Q: What does ωB97M-V//ωB97X-D3(BJ) give for the gas-phase dissociation NbEtF4⁻ → NbF4 + C2H5⁻ (remark: not checked against measurements)?
A: The energy of dissociation at 0 K is 4.12 eV.

Q: What does ωB97M-V//ωB97X-D3(BJ) give for the dissociation of CFBr₃⁻ into CFBr₂ and Br⁻ in the gas phase (remark: not checked against measurements)?
A: The energy of dissociation at 0 K is 0.57 eV.

Task: estimate the ωB97M-V//ωB97X-D3(BJ) result for the dissociation of AlOCl₂⁻ into AlCl₂ and O⁻ in the gas phase (remark: not checked against measurements).
Answer: energy of dissociation at 0 K 6.73 eV

Task: estimate the ωB97M-V//ωB97X-D3(BJ) result for gas-phase S atom loss from MnS⁺ to form Mn⁺ (remark: not checked against measurements; spin-contaminated).
Answer: energy of dissociation at 0 K 2.35 eV

Task: estimate the ωB97M-V//ωB97X-D3(BJ) result for AlFBr⁻ formation by gas-phase elimination of atomic F from AlF₂Br⁻ (remark: not checked against measurements).
Answer: energy of dissociation at 0 K 5.28 eV

Task: estimate the ωB97M-V//ωB97X-D3(BJ) result for the gas-phase dissociation SnMe(OH)3⁺ → SnMe(OH)2 + OH⁺ (remark: not checked against measurements).
Answer: energy of dissociation at 0 K 6.91 eV

Q: What does ωB97M-V//ωB97X-D3(BJ) give for removal of a neutral SH fragment from Nb(SH)₄⁺ in vacuum to leave Nb(SH)₃⁺ (remark: not checked against measurements)?
A: The energy of dissociation at 0 K is 3.41 eV.

Task: estimate the ωB97M-V//ωB97X-D3(BJ) result for the gas-phase dissociation guan⁺ (rearranged) → (CH3)2CHNCNCH(CH3)2⁺ + NMe2 (parent molecule: the neutral radical of the N,N'-diisopropyl-2-dimethylamidoguanidinato ligand) (remark: not checked against measurements).
Answer: energy of dissociation at 0 K 3.67 eV